Crystal; Symmetry; Functional; Result
TiCo2Pd; P4/mmm; DFT (r2SCAN); "stiffness matrix element C11 281 GPa; stiffness matrix element C12 156 GPa; stiffness matrix element C13 128 GPa; stiffness matrix element C33 230 GPa; stiffness matrix element C44 140 GPa; stiffness matrix element C66 108 GPa"
Gd3RhAl3Ge2; P-62m; DFT (r2SCAN); "bare conduction-electron plasma energy Ep 2.46 eV; lowest volume plasmon energy Ep 15.12 eV; solar energy absorption of an opaque layer 51 %; visible light transmission (VLT) through a 10 nm film 23 %; hyperbolic window width 0.00 eV; absorptive part ε2 of the interband dielectric function averaged from 800 to 2500 nm 16"
C12H12F6N4Si; P-1; r2SCAN+rVV10; "stiffness matrix element C24 0.1 GPa; stiffness matrix element C25 -2.9 GPa; stiffness matrix element C26 2.3 GPa; stiffness matrix element C34 1.7 GPa; stiffness matrix element C35 -11.3 GPa; stiffness matrix element C36 6.7 GPa"
Mn4Y8Ba5O21; I4/m; r2SCAN+U; "ratio of bulk modulus to shear modulus 2.04; P-wave velocity VP 5.91 km/s; S-wave velocity VS 3.22 km/s; average elastic wave velocity vm 3.59 km/s; Debye temperature (ΘD) 437 K; glass limit of κ_lat 1.2 W m-1 K-1"
InCa3P; C2/m; r2SCAN+rVV10; enthalpy of formation -0.84 eV per atom
ZrP2; Pnma; DFT (r2SCAN); "absorptive part of the interband relative permittivity at 3 eV 22; absorptive part of the interband relative permittivity at 5 eV 17"
MnGdB4; Pbam; DFT (r2SCAN); density of states at the Fermi energy 0.21 per eV per atom
Sc3AsTe2; C2/c; DFT (r2SCAN); stiffness matrix element C46 16.0 GPa